First-principles data

## bilayer of MoSSe (Se-Mo-S from the bottom) on MoSSe (S-Mo-Se from the bottom) in AbA CbC stacking, stacking written from the bottom layer up, anion sites capitalized
LDA results
remark: not checked against measurements
energy relative to AbA BaB stacking: 40.45 meV per unit cell
vertical distance between the nearest atomic planes of adjacent layers: 3.293 angstrom
interlayer shear mode frequency in the rigid-layer approximation: 10.0 cm⁻¹
interlayer breathing frequency ω_LB in the rigid-layer model: 26.7 cm⁻¹

## an isolated pair of neutral Ne and Ta atoms, lowest electronic state found, relative to the separate atoms
scalar-relativistic LDA results
remark: not checked against measurements; lacks spin-orbit coupling, which matters here
interatomic potential at 0.8 Å: 190.2 eV
interatomic potential at 0.9 Å: 117.0 eV
interatomic potential at 1 Å: 73.87 eV
interatomic potential at 1.1 Å: 47.11 eV
interatomic potential at 1.2 Å: 30.09 eV
interatomic potential at 1.3 Å: 19.29 eV

## GaN, substitutional Ni on the Ga site (Ni_Ga), lowest formation energy configuration for each q
DD-r2SCAN results
remark: not checked against measurements
relaxation volume ΔV_rel of the 0 charge state: -0.6 Å³
dE_f/dε for biaxial strain in the (001) plane, tension positive, q = 0: 13 meV/%
strain derivative of the defect formation energy under uniaxial tension along [100], charge state 0: 5 meV/%

## reaction Ni(dmap)* → Ni(CH3N(CH3)CHCH(CH3)O)* + H* on Ni/Si-terminated NiSi(111), dmap: 1-dimethylamino-2-propoxide
optB88-vdW//rev-vdW-DF2 results
remark: this method puts whole depositions too far uphill
reaction energy with each species adsorbed separately: 0.22 eV

## bare W(110) slab, reaction Hf(MeCp)2Me(OMe) → Hf(MeCp)2(OMe)* + Me* (Hf(MeCp)2Me(OMe) = methoxo(methyl)bis(methylcyclopentadienyl)hafnium) at a full inhibitor layer of butanal (bound by butanal → C4H7O* + ½ H2; 4.0 per nm²), in-plane cell area 1.48 nm²
rev-vdW-DF2//r2SCAN+rVV10 results
remark: not checked against measurements
ΔE_rxn (separated reactants → adsorbed products): 1.40 eV

## bare RuAl (110) substrate, Cl atom (bonded to Al and 2 Ru of the surface; one of 2 alike) of reacted WCl6 (split into Cl4W (on Al and Ru) and 2 × Cl (on Al and Ru)), surface coverage 1.00 nm⁻²
r2SCAN+rVV10 results
remark: other products may be lower
adsorbate–substrate bond distance d(Cl–Al): 2.39 angstrom
shortest Cl–Ru bond length to the surface: 2.47 angstrom
d_max(Cl–Ru) to the surface: 2.51 angstrom
height relative to the topmost heavy atom of the surface before adsorption: 1.9 angstrom

## H-covered Ge(111), reaction AsH3(g) + H* → AsH2* + H2(g) (exchange with a surface group; the two bonds swap partners) at a surface Ge atom, in-plane supercell area 1.25 nm²
HSE06-D3(BJ)//r2SCAN+rVV10 with a ωB97M-V cluster correction results
remark: not checked against measurements
pre-reaction adsorption energy, negative when bound: -0.21 eV
E(separated products) − E(separated reactants): -0.55 eV
product-complex energy relative to the separated reactants (products adsorbed, not yet desorbed): -0.60 eV
energy needed to release the adsorbed product into the gas phase: 0.04 eV

## T-phase (P42/nmc) Hf0.5Zr0.5O2 (112) film with 8 layers of metal ions and vacuum on both sides, indices in the a, b, c = 3.6, 3.6, 5.2 Å setting, Hf/Zr alternating plane by plane, after adsorption of 1 HF per side per 37 Å² cell
PBEsol on r2SCAN+rVV10 geometries results
remark: not checked against measurements; it may have no barrier to the lower form; only metastable
surface energy (mean of both faces, relative to the crystal and free HF at 0 K): 0.41 J/m²
total energy referenced to the bulk monoclinic (P21/c) crystal and isolated HF molecules at T = 0 K: 225.4 meV per cation

## SiO2 film on the Si(001) substrate in model 2, regular Si-Si bond with added H (charge 0; spin moment 1 μB; 1.8 Å into the Si from the interface; nearest its centre are Si at 0.9 Å, Si at 2.3 Å and H at 2.6 Å) in a stack
PBEsol on HSE06 geometries results
remark: atoms' shifts narrowly missed their lab check; one small model of the interface; atoms move off their sites; the passivant doesn't stay bonded at the defect; the named bond stays whole, and another breaks
defect-induced initial-state ΔE_B(Si 2p) for one atom at a distance of 0.9 Å from the defect center: -0.91 eV
defect-induced initial-state ΔE_B(Si 2p) for one atom at a distance of 2.3 Å from the defect center: -0.17 eV
defect-induced initial-state ΔE_B(Si 2p) for one atom at a distance of 2.8 Å from the defect center: 0.05 eV
defect-induced O 1s core-level binding energy shift (initial-state approximation, mean of 2 atoms at 2.8 Å from the defect centre): -0.03 eV
defect-induced initial-state ΔE_B(Si 2p) for one atom at a distance of 3.0 Å from the defect center: 0.02 eV
defect-induced initial-state ΔE_B(O 1s) for one atom at a distance of 3.3 Å from the defect center: -0.01 eV

## CHBrI⁺ + I + 2e⁻ channel in electron ionization of gaseous CHBrI2
PBE0-D3(BJ)//ωB97X-D3(BJ) results
thermochemical onset at 0 K: 9.82 eV

## water-induced Si–Cl scission in SiCl2(OH)-Cl under aqueous conditions, +3 explicit H2O, pure H2O, associative
PBE0-D3(BJ)/SMD//B3LYP-D4 results
remark: this method missed its lab check; in ωB97M-V/SMD it lies below a neighboring minimum, so is no barrier from that side
TS2 free energy referenced to the free reactants (H-transfer step, T = 25 °C): 13.2 kJ mol⁻¹

## InGaZnO4 (amorphous, quench rate = 3 K/ps), O atom (bonded to 1 Ga and 2 Zn; 2.89 Å from the defect) at interstitial H (charge +1; as a hydroxyl; nearest metals Ga at 2.5 Å, Zn at 2.7 Å, Zn at 2.7 Å, In at 2.8 Å and Zn at 2.8 Å)
r²SCAN results
remark: not checked against measurements; a learned potential made the glass; without the cell's charged background, about 0.2 eV higher per unit of positive charge; with the core hole its sign may differ
initial-state oxygen 1s core-electron binding energy minus its mean value in the film without defects: 0.18 eV
initial-state contribution to the O 1s binding energy shift, referenced to the same atom with no defect present: 0.04 eV

## loss of neutral Os from gas-phase Os(OH)⁺ to give OH⁺
ωB97M-V//ωB97X-D3(BJ) results
remark: not checked against measurements; includes a large, rough spin-orbit shift
dissociation energy at 0 K: 8.17 eV

## Si, Se–vacancy pair (Vac_Si–Se_Si), net spin moment: 1 μB for charge +1, 2 μB for charge 0
HSE06 results
remark: the spin is unsure
(+1/0) CTL above the VBM: 0.56 eV
(+1/0) CTL below the CBM: 0.58 eV

## bixbyite In2O3, substitutional C on the In site (C_In), 1×10²⁰ cm⁻³ of C_In defects with charge +1, C2 host site, C relaxed into an interstitial-vacancy-like configuration, phonon scattering by free carriers ignored
PBEsol (partly with r2SCAN force constants) + T-matrix and Boltzmann transport results
remark: the same calculation in r2SCAN missed its lab check on dopants that give free carriers; the defect's scattering is probably a little low; rough, as an atom is too loosely held to be harmonic
lattice thermal conductivity at room temperature with defect scattering from force-constant changes only: 7.87 W/m·K

## NH3 adsorbed at the Ni-terminated (100) face of δ-Ni2Si, with axes b < a < c
rev-vdW-DF2 results
remark: this method missed its lab check on binding energies
harmonic Gibbs free energy of adsorption at 10 Pa and 200 °C: -0.11 eV
harmonic Gibbs free energy of adsorption at 10 Pa and 300 °C: 0.10 eV
harmonic Gibbs free energy of adsorption at 10 Pa and 400 °C: 0.32 eV